1. Nb_3 cluster on β-Si<sub>3</sub>N<sub>4</sub>(10-10) with 4.5 NH<sub>2</sub> and 4.5 NH groups per nm², lowest-lying isomer found, unreacted with the support: r2SCAN+rVV10 (remark: this method missed its lab check; may include a change of the surface itself; rests on an intact structure that is metastable against reacting with the surface; the flat form isn't level) adatom detachment energy (one atom, final state an isolated adatom) 3.02 eV